First-principles data

Q: What does isotropic Eliashberg theory in r2SCAN give for the indium aluminum sulfide In₂AlS₄ (Fd3̄m) (spin-orbit: if heavy)?
A: The superconducting transition temperature from isotropic Eliashberg theory is 0.2 K.

Q: What does Eliashberg theory (on r2SCAN's linear response, with PBEsol's spin-orbit correction) give for the scandium tin boride Sc₃SnB (Pm3̄m) (spin-orbit: if heavy)?
A: The superconducting transition temperature from isotropic Eliashberg theory is 0.0 K, the anisotropic Eliashberg Tc (r2SCAN, with any spin-orbit correction) is 0.0 K, the λ is 0.16, the r2SCAN logarithmically averaged phonon energy ħω_log, with the spin-orbit coupling correction if any is 27.8 meV, the Sommerfeld coefficient γ (r2SCAN, SOC-corrected where applicable) is 3.66 mJ/(mol K²) and the electron–phonon coupling constant times mean square phonon energy (r2SCAN, including any spin–orbit correction) is 244 meV².

Q: What does isotropic Eliashberg theory in r2SCAN give for Mo2Tc5Ge2 (I4/mmm)?
A: The superconducting transition temperature from isotropic Eliashberg theory is 11.4 K.